ZrTi<sub>2</sub>Pd<sub>4</sub>As<sub>4</sub> (space group #6) was studied in r2SCAN meta-GGA (remark: metallic, and in good metals electrons carry most of the heat), where its B/G ratio equals 2.64, its v<sub>l</sub> equals 5.07 km s⁻¹, its shear-wave speed c<sub>s</sub> equals 2.54 km s⁻¹, its Debye sound velocity v<sub>D</sub> equals 2.85 km s⁻¹, its T<sub>D</sub> equals 328 K and its κ<sub>min</sub> equals 0.84 W/mK.

Within r2SCAN meta-GGA, CdZnS<sub>2</sub> (space group #26) is found to have a B/G ratio of 2.85, a v<sub>l</sub> of 4.72 km s⁻¹, a shear-wave speed c<sub>s</sub> of 2.31 km s⁻¹, a Debye sound velocity v<sub>D</sub> of 2.59 km s⁻¹, a T<sub>D</sub> of 274 K and a κ<sub>min</sub> of 0.65 W/mK.

V4SiC2As (space group P-6m2) was studied in r2SCAN meta-GGA (remark: metallic, and in good metals electrons carry most of the heat), where its B/G ratio equals 1.90, its v<sub>l</sub> equals 7.83 km s⁻¹, its shear-wave speed c<sub>s</sub> equals 4.36 km s⁻¹, its Debye sound velocity v<sub>D</sub> equals 4.85 km s⁻¹, its T<sub>D</sub> equals 640 K and its κ<sub>min</sub> equals 1.8 W/mK.

Ba<sub>2</sub>Sr<sub>4</sub>Bi<sub>3</sub>O<sub>2</sub> (space group #139) was studied in r2SCAN+rVV10 (remark: metallic, and in good metals electrons carry most of the heat), where its B/G ratio equals 2.19, its v<sub>l</sub> equals 3.21 km s⁻¹, its shear-wave speed c<sub>s</sub> equals 1.71 km s⁻¹, its Debye sound velocity v<sub>D</sub> equals 1.91 km s⁻¹, its T<sub>D</sub> equals 179 K and its κ<sub>min</sub> equals 0.36 W/mK.

InO(OH) (space group P213) was studied in r2SCAN meta-GGA, where its B/G ratio equals 2.03, its v<sub>l</sub> equals 6.32 km s⁻¹, its shear-wave speed c<sub>s</sub> equals 3.44 km s⁻¹, its Debye sound velocity v<sub>D</sub> equals 3.84 km s⁻¹, its T<sub>D</sub> equals 539 K and its κ<sub>min</sub> equals 1.6 W/mK.

MnPt<sub>5</sub> (space group #12) was studied in r2SCAN meta-GGA (remark: metallic, and in good metals electrons carry most of the heat), where its B/G ratio equals 3.12, its v<sub>l</sub> equals 4.24 km s⁻¹, its shear-wave speed c<sub>s</sub> equals 2.01 km s⁻¹, its Debye sound velocity v<sub>D</sub> equals 2.26 km s⁻¹, its T<sub>D</sub> equals 272 K and its κ<sub>min</sub> equals 0.75 W/mK.

TiSn<sub>4</sub>O<sub>10</sub> (space group #2) was studied in r2SCAN meta-GGA, where its B/G ratio equals 2.08, its v<sub>l</sub> equals 7.36 km s⁻¹, its shear-wave speed c<sub>s</sub> equals 3.98 km s⁻¹, its Debye sound velocity v<sub>D</sub> equals 4.44 km s⁻¹, its T<sub>D</sub> equals 582 K and its κ<sub>min</sub> equals 1.6 W/mK.

Within r2SCAN meta-GGA, Tm<sub>2</sub>O<sub>2</sub>(CN<sub>2</sub>) (space group #164) is found to have a B/G ratio of 4.80, a v<sub>l</sub> of 4.97 km s⁻¹, a shear-wave speed c<sub>s</sub> of 2.01 km s⁻¹, a Debye sound velocity v<sub>D</sub> of 2.27 km s⁻¹, a T<sub>D</sub> of 286 K and a κ<sub>min</sub> of 0.90 W/mK.

Within r2SCAN+rVV10, ZnSnBi2 (space group I-42d) (remark: metallic, and in good metals electrons carry most of the heat) is found to have a B/G ratio of 2.20, a v<sub>l</sub> of 3.04 km s⁻¹, a shear-wave speed c<sub>s</sub> of 1.62 km s⁻¹, a Debye sound velocity v<sub>D</sub> of 1.81 km s⁻¹, a T<sub>D</sub> of 166 K and a κ<sub>min</sub> of 0.33 W/mK.

Within r2SCAN+rVV10, Y<sub>8</sub>Si<sub>3</sub>AsTe<sub>3</sub> (space group #166) (remark: metallic, and in good metals electrons carry most of the heat) is found to have a B/G ratio of 1.53, a v<sub>l</sub> of 4.88 km s⁻¹, a shear-wave speed c<sub>s</sub> of 2.88 km s⁻¹, a Debye sound velocity v<sub>D</sub> of 3.20 km s⁻¹, a T<sub>D</sub> of 313 K and a κ<sub>min</sub> of 0.64 W/mK.

Within r2SCAN meta-GGA, BaAu<sub>2</sub>As<sub>2</sub> (space group #11) (remark: metallic, and in good metals electrons carry most of the heat) is found to have a B/G ratio of 3.25, a v<sub>l</sub> of 3.31 km s⁻¹, a shear-wave speed c<sub>s</sub> of 1.55 km s⁻¹, a Debye sound velocity v<sub>D</sub> of 1.74 km s⁻¹, a T<sub>D</sub> of 182 K and a κ<sub>min</sub> of 0.44 W/mK.

Within r2SCAN meta-GGA, NbPtAu (space group #63) (remark: metallic, and in good metals electrons carry most of the heat) is found to have a B/G ratio of 2.74, a v<sub>l</sub> of 4.50 km s⁻¹, a shear-wave speed c<sub>s</sub> of 2.23 km s⁻¹, a Debye sound velocity v<sub>D</sub> of 2.50 km s⁻¹, a T<sub>D</sub> of 293 K and a κ<sub>min</sub> of 0.77 W/mK.

Within r2SCAN meta-GGA, CaY<sub>4</sub>Se<sub>5</sub> (space group #166) (remark: metallic, and in good metals electrons carry most of the heat) is found to have a B/G ratio of 2.07, a v<sub>l</sub> of 4.76 km s⁻¹, a shear-wave speed c<sub>s</sub> of 2.58 km s⁻¹, a Debye sound velocity v<sub>D</sub> of 2.88 km s⁻¹, a T<sub>D</sub> of 296 K and a κ<sub>min</sub> of 0.66 W/mK.

ScMoCr<sub>4</sub> (space group #216) was studied in r2SCAN meta-GGA (remark: metallic, and in good metals electrons carry most of the heat), where its B/G ratio equals 2.80, its v<sub>l</sub> equals 6.71 km s⁻¹, its shear-wave speed c<sub>s</sub> equals 3.30 km s⁻¹, its Debye sound velocity v<sub>D</sub> equals 3.71 km s⁻¹, its T<sub>D</sub> equals 462 K and its κ<sub>min</sub> equals 1.3 W/mK.

SrVSbO<sub>6</sub> (space group #163) was studied in r2SCAN meta-GGA, where its B/G ratio equals 2.39, its v<sub>l</sub> equals 5.81 km s⁻¹, its shear-wave speed c<sub>s</sub> equals 3.01 km s⁻¹, its Debye sound velocity v<sub>D</sub> equals 3.37 km s⁻¹, its T<sub>D</sub> equals 420 K and its κ<sub>min</sub> equals 1.2 W/mK.

Ca<sub>3</sub>LaRhO<sub>6</sub> (space group #167) was studied in r2SCAN meta-GGA, where its B/G ratio equals 3.02, its v<sub>l</sub> equals 5.75 km s⁻¹, its shear-wave speed c<sub>s</sub> equals 2.76 km s⁻¹, its Debye sound velocity v<sub>D</sub> equals 3.10 km s⁻¹, its T<sub>D</sub> equals 390 K and its κ<sub>min</sub> equals 1.1 W/mK.

AgRhO<sub>2</sub> (space group #194) was studied in r2SCAN meta-GGA, where its B/G ratio equals 4.19, its v<sub>l</sub> equals 5.23 km s⁻¹, its shear-wave speed c<sub>s</sub> equals 2.23 km s⁻¹, its Debye sound velocity v<sub>D</sub> equals 2.52 km s⁻¹, its T<sub>D</sub> equals 321 K and its κ<sub>min</sub> equals 0.99 W/mK.

AgInF<sub>6</sub> (space group #148) was studied in r2SCAN meta-GGA, where its B/G ratio equals 1.43, its v<sub>l</sub> equals 3.49 km s⁻¹, its shear-wave speed c<sub>s</sub> equals 2.10 km s⁻¹, its Debye sound velocity v<sub>D</sub> equals 2.32 km s⁻¹, its T<sub>D</sub> equals 288 K and its κ<sub>min</sub> equals 0.74 W/mK.

Sc<sub>4</sub>Mg<sub>3</sub>Cu (space group #123) was studied in r2SCAN meta-GGA (remark: metallic, and in good metals electrons carry most of the heat), where its B/G ratio equals 1.85, its v<sub>l</sub> equals 5.68 km s⁻¹, its shear-wave speed c<sub>s</sub> equals 3.19 km s⁻¹, its Debye sound velocity v<sub>D</sub> equals 3.55 km s⁻¹, its T<sub>D</sub> equals 377 K and its κ<sub>min</sub> equals 0.86 W/mK.

Within r2SCAN+rVV10, C6H8Cu2I2N2 (space group P-1) is found to have a B/G ratio of 2.47, a v<sub>l</sub> of 2.75 km s⁻¹, a shear-wave speed c<sub>s</sub> of 1.41 km s⁻¹, a Debye sound velocity v<sub>D</sub> of 1.58 km s⁻¹, a T<sub>D</sub> of 203 K and a κ<sub>min</sub> of 0.58 W/mK.

Within r2SCAN meta-GGA, LaGaV<sub>2</sub>O<sub>8</sub> (space group #164) is found to have a B/G ratio of 3.31, a v<sub>l</sub> of 6.09 km s⁻¹, a shear-wave speed c<sub>s</sub> of 2.83 km s⁻¹, a Debye sound velocity v<sub>D</sub> of 3.18 km s⁻¹, a T<sub>D</sub> of 392 K and a κ<sub>min</sub> of 1.1 W/mK.

La6P2TeS3 (space group C2/m) was studied in r2SCAN+rVV10 (remark: metallic, and in good metals electrons carry most of the heat), where its B/G ratio equals 1.81, its v<sub>l</sub> equals 4.89 km s⁻¹, its shear-wave speed c<sub>s</sub> equals 2.76 km s⁻¹, its Debye sound velocity v<sub>D</sub> equals 3.07 km s⁻¹, its T<sub>D</sub> equals 303 K and its κ<sub>min</sub> equals 0.64 W/mK.

La<sub>3</sub>RuIn (space group #194) was studied in r2SCAN meta-GGA (remark: metallic, and in good metals electrons carry most of the heat), where its B/G ratio equals 1.66, its v<sub>l</sub> equals 3.32 km s⁻¹, its shear-wave speed c<sub>s</sub> equals 1.92 km s⁻¹, its Debye sound velocity v<sub>D</sub> equals 2.13 km s⁻¹, its T<sub>D</sub> equals 204 K and its κ<sub>min</sub> equals 0.41 W/mK.

CuHg2BS4 (space group I-4) was studied in r2SCAN meta-GGA, where its B/G ratio equals 2.72, its v<sub>l</sub> equals 4.30 km s⁻¹, its shear-wave speed c<sub>s</sub> equals 2.13 km s⁻¹, its Debye sound velocity v<sub>D</sub> equals 2.40 km s⁻¹, its T<sub>D</sub> equals 266 K and its κ<sub>min</sub> equals 0.66 W/mK.

Within r2SCAN meta-GGA, Mg<sub>6</sub>In<sub>8</sub>Ga (space group #148) (remark: metallic, and in good metals electrons carry most of the heat) is found to have a B/G ratio of 3.17, a v<sub>l</sub> of 3.40 km s⁻¹, a shear-wave speed c<sub>s</sub> of 1.60 km s⁻¹, a Debye sound velocity v<sub>D</sub> of 1.80 km s⁻¹, a T<sub>D</sub> of 185 K and a κ<sub>min</sub> of 0.43 W/mK.

YScPt<sub>2</sub>Ga<sub>4</sub> (space group #38) was studied in r2SCAN meta-GGA (remark: metallic, and in good metals electrons carry most of the heat), where its B/G ratio equals 2.05, its v<sub>l</sub> equals 4.63 km s⁻¹, its shear-wave speed c<sub>s</sub> equals 2.52 km s⁻¹, its Debye sound velocity v<sub>D</sub> equals 2.81 km s⁻¹, its T<sub>D</sub> equals 322 K and its κ<sub>min</sub> equals 0.79 W/mK.

VCr<sub>3</sub>Al<sub>2</sub>C<sub>2</sub> (space group #156) was studied in r2SCAN meta-GGA (remark: metallic, and in good metals electrons carry most of the heat), where its B/G ratio equals 1.19, its v<sub>l</sub> equals 8.05 km s⁻¹, its shear-wave speed c<sub>s</sub> equals 5.07 km s⁻¹, its Debye sound velocity v<sub>D</sub> equals 5.58 km s⁻¹, its T<sub>D</sub> equals 737 K and its κ<sub>min</sub> equals 2.0 W/mK.

Within r2SCAN+rVV10, TaIrSe4 (space group Cm) is found to have a B/G ratio of 2.45, a v<sub>l</sub> of 2.85 km s⁻¹, a shear-wave speed c<sub>s</sub> of 1.47 km s⁻¹, a Debye sound velocity v<sub>D</sub> of 1.64 km s⁻¹, a T<sub>D</sub> of 175 K and a κ<sub>min</sub> of 0.41 W/mK.

Within r2SCAN+U, Mg<sub>2</sub>HfVO<sub>6</sub> (space group #1) is found to have a B/G ratio of 1.91, a v<sub>l</sub> of 7.23 km s⁻¹, a shear-wave speed c<sub>s</sub> of 4.01 km s⁻¹, a Debye sound velocity v<sub>D</sub> of 4.47 km s⁻¹, a T<sub>D</sub> of 605 K and a κ<sub>min</sub> of 1.8 W/mK.

Within r2SCAN meta-GGA, CaIrO<sub>4</sub> (space group #4) (remark: metallic, and in good metals electrons carry most of the heat) is found to have a B/G ratio of 1.98, a v<sub>l</sub> of 5.41 km s⁻¹, a shear-wave speed c<sub>s</sub> of 2.97 km s⁻¹, a Debye sound velocity v<sub>D</sub> of 3.31 km s⁻¹, a T<sub>D</sub> of 428 K and a κ<sub>min</sub> of 1.2 W/mK.

Ag₂MnAlSe₄ (space group I4̄) was studied in r2SCAN+rVV10 (remark: metallic, and in good metals electrons carry most of the heat), where its B/G ratio equals 6.08, its v<sub>l</sub> equals 3.71 km s⁻¹, its shear-wave speed c<sub>s</sub> equals 1.36 km s⁻¹, its Debye sound velocity v<sub>D</sub> equals 1.55 km s⁻¹, its T<sub>D</sub> equals 159 K and its κ<sub>min</sub> equals 0.42 W/mK.

Ba<sub>2</sub>Cu<sub>7</sub>(AsO<sub>4</sub>)<sub>6</sub> (space group #2) was studied in r2SCAN meta-GGA, where its B/G ratio equals 2.10, its v<sub>l</sub> equals 5.08 km s⁻¹, its shear-wave speed c<sub>s</sub> equals 2.74 km s⁻¹, its Debye sound velocity v<sub>D</sub> equals 3.06 km s⁻¹, its T<sub>D</sub> equals 389 K and its κ<sub>min</sub> equals 1.1 W/mK.